Calculated properties

Calculations on the band of the O-H stretch of hydrogen-bonded OH bonded to Ga and In (one mode per cell) at the reacting site before the step O-AlCl2* + H2O → O-AlCl(OH)* + HCl (earlier: AlCl3 monomer binds at O-H and loses Cl as HCl) on OH-terminated amorphous InGaZnO4 (6.9 OH nm⁻²) (in-plane cell area of 1.2 nm²) with r2SCAN+rVV10 (remark: such values missed their lab check in r2SCAN+rVV10; one small patch, and a learned potential made the glass; rough for a hydrogen-bonded group) yield an anharmonic vibrational frequency in the Morse approximation of 3078 cm^-1.
With r2SCAN+rVV10, we obtain for the band of the O-H stretch of hydrogen-bonded OH bonded to Si (one mode per cell) at the reacting site after the step O-H* + O-HfBr3* → (O)2HfBr2* + HBr (earlier: HfBr4 binds at O-H and loses Br as HBr) on OH-terminated amorphous SiO2 (4.1 OH nm⁻²) (in-plane cell area of 1.5 nm²) (remark: such values missed their lab check in r2SCAN+rVV10; one small patch, and a learned potential made the glass; the product may have lower forms; rough for a hydrogen-bonded group) an anharmonic vibrational frequency in the Morse approximation of 3342 cm^-1.
With r2SCAN+rVV10, we obtain for the band of the O-H stretch of weakly hydrogen-bonded OH bonded to three In (one mode per cell) at the reacting site after the step O-H* + HfCl4 → O-HfCl3* + HCl on hydroxylated bixbyite-type In2O3(111) (3.4 bridging OH nm⁻²) (in-plane cell area of 1.8 nm²) (remark: such values missed their lab check in r2SCAN+rVV10; the product may have lower forms; rough for a hydrogen-bonded group) an anharmonic vibrational frequency in the Morse approximation of 3446 cm^-1.
With r2SCAN+rVV10, we obtain for the band of the O-H stretch of weakly hydrogen-bonded OH bonded to two Al (the higher in wavenumber of 2 such; 2 modes per cell) at the reacting site after the step Ru(chd)(CO)3 → Ru(chd)(CO)2* + CO (chd = 1,3-cyclohexadiene) on hydroxylated alpha-Al2O3 (0001) carrying 15.3 × 10¹⁴ bridging OH/cm² (in-plane cell area of 1.4 nm²) (remark: such values missed their lab check in r2SCAN+rVV10; the product may have lower forms; rough for a hydrogen-bonded group) an anharmonic vibrational frequency in the Morse approximation of 3672 cm^-1.